First-principles data

AgMo4Pt3 [Cmm2], neutral nitrogen interstitial, pure-element reservoirs, 32-atom supercell
functional: SOGGA11
remark: doubtful: it includes the strain energy of another functional's geometry
formation energy: 0.05 eV

BaCdOSe [P6_3mc], neutral oxygen vacancy, pure-element reservoirs, 32-atom supercell
functional: MACE-MPA-0 (machine-learned potential)
formation energy: 3.83 eV

Y3PdZn3Si2 [P31m], neutral Y vacancy, 27-atom cell, from the pure elements
functional: DFT-LDA
remark: doubtful: it includes the strain energy of another functional's geometry
formation energy: 4.11 eV

Ge5La8Pt [I-4], neutral lanthanum vacancy (9-fold site), pure-element reservoirs, 28-atom supercell
functional: AM05
remark: doubtful: it includes the strain energy of another functional's geometry
formation energy: 3.05 eV

As2Ga3P [C222_1], neutral arsenic-on-gallium antisite defect (next to 2 As and 2 P), pure-element reservoirs, 24-atom supercell
functional: HSE06 hybrid DFT
remark: doubtful: it includes the strain energy of another functional's geometry
formation energy: 2.77 eV

BaSrGeO4 [P21/m], neutral O interstitial, 28-atom cell, from the pure elements
functional: DFT (PBEsol)
formation energy: 0.68 eV

Mg5PtRh2 [Pbam], neutral rhodium-on-platinum antisite defect, pure-element reservoirs, 32-atom supercell
functional: MS-B86bl
remark: doubtful: it includes the strain energy of another functional's geometry
formation energy: 0.73 eV

Cu4LaPt [F-43m], neutral lanthanum vacancy, pure-element reservoirs, 24-atom supercell
functional: OFR2
remark: doubtful: it includes the strain energy of another functional's geometry
formation energy: 3.92 eV